crystal	space group	system	theory	average DOS within approximately ±0.4 eV of the Fermi level [states/eV per atom]
In3Se2S2	R3m	neutral S vacancy (site 1 of 2), 28-atom cell	r2SCAN+rVV10	0.220
VWSi4	P4/mmm, No. 123	Ga at the Si position (Ga_Si) (next to 5 Si, 1 V and 4 W), sublattice concentration 1/16	GGA-PBEsol	0.339